DFT-HSE06 run on HfZrO₄ (Pc, #7), Sc_Hf–Y_Zr complex, polar orthorhombic phase, Hf and Zr in alternate (001) planes, charge -1, spin 1/2, about C1 symmetry, nucleus: Sc with 7 O at 2.11 to 2.33 Å, part of the defect, 2.12 Å from the atom with the most spin (remark: transition-metal guests' couplings missed their lab check; this charge is never the stable one) finished: smallest-magnitude principal value of the ⁴⁵Sc hyperfine tensor = -14.8 MHz, scandium-45 principal hyperfine parameter of second-largest magnitude = -15.3 MHz, scandium-45 principal hyperfine parameter of greatest magnitude = -15.7 MHz, ⁴⁵Sc hyperfine A_iso (core-polarization term) = 1.52 MHz